Calculated properties

## gas-phase dissociative electron attachment e⁻ + Cr(CO)5(CNMe) → Cr(CO)5 + CNMe⁻ (as loosely held pieces), CNMe: methyl isocyanide
B2GP-PLYP-D3(BJ)//ωB97X-D3(BJ) results
remark: not checked against measurements
thermodynamic threshold energy at 0 K: 2.46 eV

## polar orthorhombic (Pca21) ZrO2 with Sn on 6.25% of the cation sites, (001) film at +2% biaxial strain, one quasi-random Zr30Sn2O64 cell
DFT (LDA) results
remark: not checked against measurements
a lattice parameter: 5.321 angstrom
lattice constant b: 5.114 angstrom
cell length c: 4.973 angstrom

## a-In-Ga-O (cation ratio In:Ga = 1:5), In atom (bonded to 5 O; 3.52 Å from the defect) at an O vacancy with one H 4.1 Å away (charge +1; as H on metal; the missing O was bonded to 3 Ga; the metals nearest to the vacant site are Ga at 2.2 Å, Ga at 2.6 Å, Ga at 2.9 Å, Ga at 3.1 Å and Ga at 3.1 Å)
LAK on r2SCAN geometries results
remark: such values missed their lab check, which had only other elements; a learned potential made the glass
C_Q(¹¹⁵In): 87 MHz

## bare germanium (001) surface with a 2×1 reconstruction, band of the Si-H stretch of SiH2 bonded to C and Ge (2 modes per cell) at the reacting site after the step SiH3CH3(g) → SiH2CH3* + H* (at the two atoms of one dimer (bare Ge and bare Ge)), slab model with a cell area of 2.6 nm²
r2SCAN+rVV10 results
remark: the product may have lower forms
intensity-weighted centroid of the harmonic frequencies: 2185 cm^-1
ν_anh (Morse estimate): 2107 cm^-1
harmonic wavenumber with deuterium substituted for hydrogen: 1570 cm^-1

## hydroxylated monoclinic HfO2(-111), with 2.3 terminal OH and 2.3 bridging OH per nm², band of the symmetric Hf-O stretch of OH bonded to two Hf (mixed with the bend of OH bonded to two Hf; Hf-O stretch of OH bonded to two Hf; 2 modes per cell) at the reacting site after the step O-H* + HfCl4 → O-HfCl3* + HCl, 1.3 nm² cell
DFT-PBEsol results
remark: such values missed their lab check in r2SCAN+rVV10; the product may have lower forms; less sure, as it couples to atoms that were held
intensity-weighted centroid of the harmonic frequencies: 482 cm^-1

## wurtzite ZnO [No. 186], S–vacancy complex (S_O–V_Zn), charge -2, Cs symmetry, local vibrational mode: the highest of 4 found about its light atoms, in a phonon gap
RPBE at r2SCAN's lattice results
remark: its lab check passed, but had no case like this
mode frequency (harmonic): 350 cm^-1

## amorphous SiO₂ surface with 4.1 OH groups per nm², band of the Si-O stretch of OH bonded to Si (3 modes per cell) at the reacting site before the step O-H* + SiMe3Cl → O-SiMe3* + HCl, slab model with a cell area of 1.5 nm²
r2SCAN+rVV10 results
remark: one small patch, and a learned potential made the glass
bond length averaged over the stretching bonds: 1.618 angstrom
Cartesian harmonic force constant k coupling the two atoms along their bond: 28.5 eV/Å²
weight of the assigned motion in the band: 73 %

## reaction Rh(acac)3* + O* → Rh(CH3C(O)CHC(CH2)O)(acac)2* + OH* on Rh(211) precovered with 5.6 O per nm², 1.78 nm² cell, acac: acetylacetonate
harmonic transition-state theory on RPBE//rev-vdW-DF2 results
remark: the layer rearranges into a higher form than its reference, and a lower one may exist; may be too fast, as any rise to the separated fragments isn't counted
log10 k_fwd (s⁻¹ per site, unit coverages) at 200 °C: -5.0
log10 k_fwd (s⁻¹ per site, unit coverages) at 300 °C: -2.0
log10 k_fwd (s⁻¹ per site, unit coverages) at 400 °C: 0.1

## dissociation of adsorbed HCl into adsorbed Cl and H on the Si-terminated NbSi₂(10-12) surface precovered with 13.7 O per nm², periodic surface cell of 1.53 square nanometres
harmonic transition-state theory on rev-vdW-DF2 results
remark: this method missed its lab check on clean surfaces' barriers; the layer has a lower arrangement that the search missed; the surface itself rearranges; counts from the reactant's rearranged layer; the top may be too high, as its layer is in a higher form than the reactant's; may include a further rebuilding of the surface; a lower path, on which other bonds change too, may exist; any barrier to entering the layer is left out; no saddle, as the path falls straight to the products
log10 of the unblocked reaction probability per gas-surface encounter at 300 °C (no blocking by the layer): -1.4

## calcium and hafnium co-doped GaN, hexagonal BN-like polymorph with planarity enforced, 16.7% and 16.7% of cation sites respectively, epitaxially strained to the (0001) plane of the wurtzite phase at -2% biaxial strain, single Ga₃₂Ca₈Hf₈N₄₈ SQS
HSE06 on r2SCAN+rVV10 geometries results
remark: not checked against measurements
energy relative to the wz film: 415.4 meV per formula unit

## RuSi [Pm-3m], under a constant hydrostatic pressure of 4 GPa, in tension along [111], other stresses relaxed, stress and strain counted from the hydrostatic state
DFT-r2SCAN results
lateral strain ε_lat normal to the plane containing the load axis and [1-10] at 1% longitudinal tensile strain: -0.4 %
lateral strain ε_lat normal to the plane containing the load axis and [1-10] at 2.5% longitudinal tensile strain: -0.8 %
lateral strain ε_lat normal to the plane containing the load axis and [1-10] at 5% longitudinal tensile strain: -1.6 %
lateral strain ε_lat normal to the plane containing the load axis and [1-10] at 7.5% longitudinal tensile strain: -2.2 %

## a-In-Zn-O (cation ratio In:Zn = 1:5), H atom (neighbours Zn at 1.63 Å (which has 3 O), In at 1.88 Å (5 O), Zn at 2.19 Å (4 O); nearest O at 2.56 and 2.62 Å) at interstitial H (charge -1; as H on metal; nearest metals Zn at 1.6 Å, In at 1.9 Å, Zn at 2.2 Å, Zn at 3.1 Å and In at 3.2 Å)
LAK on r2SCAN geometries results
remark: such values missed their lab check, which had only other elements; a learned potential made the glass; usually not the lowest form at this charge; includes a lasting rearrangement of the glass
NQCC C_Q for ²H: 0.079 MHz
ηQ: 0.30

## rutile SnO2 [P42/mnm], Au on Sn's site, charge 0, spin 1/2, about C2h symmetry, nucleus: Sn with 6 O at 2.01 to 2.07 Å, 3.22 Å from the atom with the most spin, mean of 2 alike
DFT-HSE06 results
remark: the isotropic part lacks core polarization
isotropic component of the tin-119 hyperfine tensor: 143 MHz
A_dip(¹¹⁹Sn) (A∥ = A_iso + 2A_dip): -6.20 MHz

## amorphous oxide with a metal composition of In:Ga:Zn = 5:1:3, O atom (of a hydroxyl; neighbours In at 2.20 Å (which has 5 O), In at 2.21 Å (6 O), Zn at 2.38 Å (5 O); H at 0.965 Å; 0.97 Å from the defect) at interstitial H (charge -1; as a hydroxyl; nearest metals Zn at 2.6 Å, Zn at 2.6 Å, In at 2.6 Å, In at 2.6 Å and Ga at 2.7 Å)
LAK on r2SCAN geometries results
remark: such values missed their lab check; a learned potential made the glass; metals trap two of the electrons, and in HSE06 such forms are almost never as stable as charge +1; includes a lasting rearrangement of the glass
¹⁷O quadrupolar coupling constant C_Q: -6.56 MHz
ηQ: 0.19

## Cu(100) slab with a single Rh-for-Cu substitution at 1.8 Å depth
rev-vdW-DF2 results
h_Rh above the clean-surface top atomic plane: -1.69 angstrom
off-centre displacement of the rhodium atom: 0.06 angstrom
Rh–Cu NN distance: 2.54 angstrom
Bader charge of the rhodium atom: -0.37 e
max. host atom displacement: 0.07 angstrom

## monoclinic Ga₂O₃, N–vacancy complex (N_O–V_Ga), CN(Ga site) = 4 O at 1.84 Å on average, CN(O site) = 3 Ga at 1.87 Å on average, total moment 1 μ_B in the -1 charge state and 0 μ_B in the -2 charge state, using the metastable structure of the -2 charge state
DD-r2SCAN results
remark: one charge is never the lowest (negative U); the host also self-traps holes; such barriers missed their lab check, and real ones can be far lower
Marcus activation energy for hole capture by the defect in charge state -2: 1.19 eV

## bare Ru(0001), band of the C-H stretch of CH bonded to two C, Pt and Ru (4 modes per cell) at the reacting site after the step Pt(MeCp)Me3 → C9H15Pt* + H* (Pt(MeCp)Me3 dissociates at a C-H bond of the ring's methyl), 1.0 nm² cell
r2SCAN+rVV10 results
remark: the product may have lower forms
bond length averaged over the stretching bonds: 1.084 angstrom
Cartesian harmonic force constant k coupling the two atoms along their bond: 32.8 eV/Å²

## ZrO₂ [No. 29], Si interstitial (Siᵢ), growth conditions chosen to minimise the dopant's formation energy, Si chemical potential -0.07 eV referenced to the element
r2SCAN with HSE06 band edges results
remark: a lower state may be missing; not checked against measurements
formation energy E_f of the defect with charge -3 for a Fermi level at the top of the valence band: 20.59 eV

## ZnTe [F-43m], in tension along [100], other stresses relaxed
DFT-r2SCAN results
remark: past the first instability in r2SCAN
true stress σ at a tensile strain of 45%: 16.8 GPa
true stress σ at a tensile strain of 47.5%: 16.2 GPa

## AlH(hfac) adsorbed on Al/Cu-terminated θ-CuAl2(101), hfac: hexafluoroacetylacetonate
rev-vdW-DF2 results
remark: this method missed its lab check
formation energy w.r.t. Al(s) + H₂O(g) + CH₄(g) + HF(g) + H₂(g): 6.68 eV

## Al(N(CH3)2)(iPr-amd) adsorbed on Al-terminated Ni2Al3(10-11), iPr-amd: N,N'-diisopropylacetamidinate
r2SCAN+rVV10//rev-vdW-DF2 results
remark: the same calculation in rev-vdW-DF2 missed its lab check
formation energy relative to Al(s), CH₄(g), NH₃(g) and H₂(g): 6.24 eV

## a-Ga-Zn-O (cation ratio Ga:Zn = 1:1), Zn atom (bonded to 5 O at 1.92 to 2.32 Å), quenched, defect-free, sample ID 4
LAK on r2SCAN geometries results
remark: such values missed their lab check; a learned potential made the glass; the sign means little, as η is near 1
zinc-67 quadrupolar coupling C_Q: 19.3 MHz

## the reaction Al(C2H5)(CH3)* → Al(CH3)* + C2H5* on Al-terminated D023-ZrAl3(110)
RPBE//rev-vdW-DF2 results
remark: this method puts whole depositions too far uphill
ΔE_rxn (species adsorbed separately): -0.27 eV

## surface dissociation step SiH₄* + * → SiH₃* + H* on Si/Ti-terminated Ti₅Si₃(0001)
r2SCAN+rVV10//rev-vdW-DF2 results
remark: not checked against measurements; run without spin, with rev-vdW-DF2's change with spin added; the program warned about an electronic state
ΔE_rxn (species adsorbed separately): -1.08 eV

## dangling bond on a Ge atom bonded to three Ge, with added F, near the interface of nitrided GeO₂ on Ge(001), Ge side of interface 2, d = 0.9 Å
DFT-HSE06 results
remark: one site in one model; the site was built around H, so may be tight; a lower structure may be missing; not checked against measurements
binding energy Eb (> 0 if bound) with respect to the F interstitial 7.0 Å deep in Ge, for EF at the Ge VBM: 1.75 eV
energy gained on trapping F from an interstitial site 7.0 Å deep in the Ge with EF at Ge midgap: 1.49 eV
binding energy Eb vs. F_i located 7.0 Å into the Ge (EF at the Ge CBM, positive = bound): 0.82 eV

## HfZrO₄ [No. 7], C–F complex (C_O–F_O), polar orthorhombic phase, Hf and Zr in alternate (001) planes, charge -2, spin 1/2, on the O site with 1 Hf and 2 Zr at a mean 2.11 Å and the O site with 2 Hf and 2 Zr at a mean 2.19 Å, about C1 symmetry, nucleus: Zr with 6 O at 2.11 to 2.43 Å and 1 F at 2.14 Å, with the most spin
r2SCAN on HSE06 geometries results
remark: hardly checked against measurements for such a metal; much of the isotropic part may be the PAW potential's error; the isotropic part is numerically unsure by about 3 MHz; the orbital term is left out, and may be large; the isotropic part lacks core polarization; in a test radical the isotropic part was over 25% off the all-electron value
⁹¹Zr Fermi contact term A_iso: 67.0 MHz

## CH₃CH(CH₃)OH* on hfac-precovered Ir(111) (1.9 hfac/nm²), 1.61 nm² cell, hfac: hexafluoroacetylacetonate
r2SCAN+rVV10//rev-vdW-DF2 results
remark: the same calculation in rev-vdW-DF2 missed its lab check on clean surfaces
Ead (negative = bound): -1.37 eV

## clean AlN(000-1)-(2×2) with Al adatoms, reaction InCH3(g) → InCH3* (adsorption of a growth species), 1.00 nm² simulation cell
ωB97M-V//r2SCAN+rVV10 results
remark: not checked against measurements; the molecule splits as it adsorbs
Ead (< 0 for a bound adsorbate): -3.90 eV

## Al2O3 on Ga-terminated GaAs(001), added Mg atom (bonded to 3 O at 1.94 to 2.02 Å and 1 As at 2.48 Å; 0.2 Å into the amorphous Al2O3 from the interface) at a Ga dangling bond (backed by two As and one O) with Mg in place of the Ga (charge +2; 0.2 Å into the amorphous Al2O3 from the interface) in a stack
PBEsol ΔSCF on HSE06 geometries results
remark: atoms' shifts narrowly missed their lab check; one small model of the interface; includes a wider rearrangement of the stack; atoms move off their sites; the defect has rebonded away from its first site
Mg 2p core-level energy below the GaAs valence band maximum, with one-point calibration to experiment: 49.81 eV

## amorphous In-Ga-Zn oxide (In:Ga:Zn = 4:2:3), In atom (bonded to 5 O; to 6 O without the defect; 2.67 Å from the defect) at an O vacancy (charge +2; the missing O was bonded to 2 In, 1 Ga and 1 Zn; nearest metals In at 2.1 Å, Zn at 2.3 Å, Ga at 2.5 Å, In at 2.7 Å and In at 3.4 Å)
HSE06 on r2SCAN geometries results
remark: such values missed their lab check, which had only other elements; a learned potential made the glass
C_Q(¹¹⁵In): 323 MHz

## amorphous oxide with a metal composition of In:Ga:Zn = 2:1:3, Ga atom (bonded to 4 O; 3.24 Å from the defect) at interstitial H (charge +1; as a hydroxyl; nearest metals Ga at 2.4 Å, Zn at 2.6 Å, Zn at 2.7 Å, In at 2.7 Å and Ga at 3.0 Å)
DFT-r2SCAN results
remark: not checked against measurements; a learned potential made the glass; without the cell's charged background, about 0.2 eV higher per unit of positive charge; with the core hole its sign may differ
ΔEB(Ga 1s, initial state) with respect to the pristine-film Ga average: -0.37 eV
ΔEB(Ga 1s, initial state) with respect to the same site in the defect-free cell: -0.05 eV

## InP [F-43m], Ge on In's site at the P core of the 30° Shockley partial, Burgers vector 1/6⟨112⟩, line along ⟨110⟩, glide plane (111), core structure: glide set, with its core atoms paired along the line, one defect per 16.7 Å of line
DFT-r2SCAN results
remark: this method missed its lab check in Si; includes the potential of a charged line, which depends on the cell
defect–dislocation interaction energy at defect charge q = +1, with attraction counted as positive: 0.17 eV